First-principles data

[r²SCAN on r²SCAN+rVV10 geometries] clean MgO(100) slab, surface Mg atom (bonded to 5 O; 2.2 Å below the adsorbate-free surface's top heavy atom) beside reacted SiMe3Cl (split into C3H9Si (on O) and Cl (on Mg)), coverage 0.71 × 10¹⁴ cm⁻² (remark: other products may be lower): Bader charge on Mg in the ground state = 1.66 e, Bader charge on Mg in the core-hole state, including the charge of the hole = 2.26 e